- Y6Au5Ga [Immm]: r²SCAN shear modulus 34.6 GPa, E 92.1 GPa, Poisson's ratio ν 0.33, ρ_calc 9.52 g/cm3, bulk modulus −V(∂P/∂V) 90.1 GPa, universal anisotropy 0.08
- Al5CaCu2 [#71]: r²SCAN shear modulus 60.9 GPa, E 148 GPa, Poisson's ratio ν 0.22, ρ_calc 3.66 g/cm3, bulk modulus −V(∂P/∂V) 86.2 GPa, universal anisotropy 0.06
- HfLaPd6 [#123]: r²SCAN shear modulus 63.8 GPa, E 167 GPa, Poisson's ratio ν 0.31, ρ_calc 11.6 g/cm3, bulk modulus −V(∂P/∂V) 147 GPa, universal anisotropy 0.07
- PdPt3V2 [#25]: r²SCAN shear modulus 107 GPa, E 276 GPa, Poisson's ratio ν 0.29, ρ_calc 15.1 g/cm3, bulk modulus −V(∂P/∂V) 223 GPa, universal anisotropy 0.89